* Ti4TaCo3 (space group P4/mmm, no. 123): DFT-HSE06 calculated band gap Eg 0.00 eV
* CeCuOTe (space group P4/nmm), (100) surface, 4.0 Å film: DFT-r2SCAN calculated band gap Eg 0.57 eV
* Rb2NbO3F(100) surface (space group I4mm, no. 107), d_slab = 10.0 Å: r²SCAN+D3(BJ) calculated band gap Eg 0.69 eV
* Pt2PdSe6 (space group P-31m), sheet, 1 layer: MS0 calculated band gap Eg 1.28 eV
* V8Sn, (101) film, about 12 Å thick ({310} on the underlying cubic axes): DFT-HSE06 calculated band gap Eg 0.00 eV
* Y4CN (space group Imma): r²SCAN+rVV10+SOC calculated band gap Eg 0.00 eV
* RhSbSe4 (space group C2/m), sheet, 2 layers: HISS+SOC calculated band gap Eg 1.37 eV
* Ni4TeSSe6 (space group Cm): r²SCAN+D3(BJ) calculated band gap Eg 0.00 eV